Computed values

Compound & Space group & Method & Mean atomic volume [Å³/atom] \\
\hline
Cu2RuWO6 & P1 & DFT-r2SCAN & 11 \\
BaVC & P4/nmm & DFT-r2SCAN & 27 \\